Calculated properties

TPSS gives MnScAlS2Se2 in P1 a computed band gap of 1.77 eV.
r2SCAN gives In3GaAl2N6 in P3m1 (-2.4% biaxial strain in the (0001) plane) a computed band gap of 0.67 eV.
mBJ predicts that Ba2HfZrN4 in I-4 has a computed band gap of 3.08 eV.
TM gives AlHfTaO6 in P4_2nm (on the lattice of ScHfTaO6) a computed band gap of 2.83 eV.
rev-vdW-DF2 gives BaPbI in R-3m (+3% uniaxial strain along [11-20]) a computed band gap of 0.00 eV.
HSE06 gives cubic CsGeBr3 a computed band gap of 1.11 eV.
r2SCAN gives Ca10CuAg in I4/mmm (+2.4% biaxial strain in the (110) plane) a computed band gap of 0.00 eV.
HSE06 gives Zr2SnC MAX phase in P6_3/mmc a computed band gap of 0.00 eV.
PBEsol predicts that RbAgF2 in R-3m has a computed band gap of 2.74 eV.
PBEsol predicts that Mg2SSe in R-3m has a computed band gap of 1.93 eV.
r²SCAN+SOC gives Co2NiGe2 in R3m (+1.6% uniaxial strain along [11-20]) a computed band gap of 0.00 eV.
WC gives Rb2Li2SeTe in P4mm a computed band gap of 2.23 eV.
EV93 gives HgBr3 in C2 a computed band gap of 2.26 eV.
PBEsol predicts that BaCaSbF in P4/nmm (on the lattice of BaCaAsF) has a computed band gap of 0.93 eV.
PBEsol gives BaCaPI in R3m a computed band gap of 1.34 eV.
PBEsol+D3(BJ) gives ZnIn2GeN4 in I-42m a computed band gap of 0.41 eV.